First-principles data

At the r2SCAN meta-GGA level, Ge-doped 3C-SiC (F-43m, 7.6×10²⁰ cm⁻³, 1.56% of C sites substituted) (periodic array of neutral dopants, at the undoped r2SCAN lattice, no spin-orbit coupling) (remark: not checked against measurements) shows an energy of the lowest split conduction-band-edge level in the doped crystal relative to the undoped edge of -0.105 eV, a spectral weight carried by the lowest level arising from the conduction-band-edge splitting of 33 %, an energy shift on doping of the second-lowest component of the split conduction band minimum of 0.031 eV and a fraction of conduction-band-edge spectral weight in the second lowest of the split levels of 66 %.